Ti replacing Nb in trigonal Mg3Nb6O11 [No. 164] (site fraction 1/12) was studied in r2SCAN meta-GGA, where its substitution energy equals -0.66 eV. Co replacing vanadium (site 1 of 3) in monoclinic V5S8 [No. 12] (site fraction 1/10) was studied in r2SCAN meta-GGA, where its lattice constant a equals 11.17 Å, its lattice constant b equals 6.732 Å, its lattice constant c equals 7.957 Å, its average distance from the dopant site to its 6 nearest neighbors equals 2.395 Å and its atomic volume change ΔΩ/Ω0 equals -0.935 %. Within HSE06 hybrid DFT, the (10-10) surface of Pb4S2SeTe [R-3m] (5.0 Å film) is found to have an ionisation energy of 5.18 eV. Within HSE06 hybrid DFT, Ga replacing Sn in tetragonal ordered Sn0.25Ge0.75 [No. 122] (site fraction 1/8) is found to have a substitution energy of 0.15 eV. The (110) face of cubic Ti2MoCu [No. 225] (film thickness 8.7 Å) was studied in DFT (PBEsol), where its density of states within about 0.2 eV of the Fermi energy equals 0.988 states/eV per atom. Within N12, neutral antisite Se on the S sublattice (site 4 of 5) in monoclinic Cd5ZnS5Se [No. 8] (pure-element reservoirs, 36-atom supercell) (remark: doubtful: it includes the strain energy of another functional's geometry) is found to have a formation energy of 0.01 eV. Within HSE06 hybrid DFT, monoclinic Cu2Ag3PdSn2 [No. 6] is found to have a calculated band gap of 0.00 eV. Within HSE06 hybrid DFT, orthorhombic SiS2 [No. 33] is found to have a calculated band gap of 4.20 eV.